Formula & Case & Theory & Remark & Activation barrier from the adsorbed state [eV] & Saddle-point energy relative to the isolated reactants [eV] \\
\hline
Si0.5Ge0.5(100)-(2×1):H (1 H per dimer atom) & reaction BuSH → SBu* + H* (by S-H scission, opening one of the surface's Si-Ge bonds; BuSH = butanethiol), 1.22 nm² cell & optB88-vdW//r2SCAN+rVV10 & r2SCAN+rVV10 missed its lab check on barriers; a higher saddle may lie on the way; one random arrangement of the alloy; the saddle covers only part of the step & 1.03 & 0.52 \\